DFT results

## Fe1 Lu1 Si1 (space group Pnma), cell parameters taken from ScFeSi
WC results
electronic DOS in a window of about ±0.4 eV centered on the Fermi energy: 0.930 states/eV per atom

## MgHgTe2 (space group Pmn21), -1.5% uniaxial strain along [010]
rSCAN results
harmonic mean of the directional hole effective masses: 0.415 m₀
strain energy: 0.960 meV per atom
uniaxial stress (tension positive): -0.585 GPa

## Cl6 Ga1 Ru1 (space group R-3), (0001) biaxial strain, ε = +3%
CHGNet 0.3.0 (machine-learned potential) results
strain energy: 2.298 meV per atom
half-trace of the in-plane stress tensor (compression negative): 0.607 GPa

## Co4 Ge1 Mg3 (space group P4/mmm), external pressure of 10 GPa
r²SCAN results
magnetic moment: 0.36 μB per atom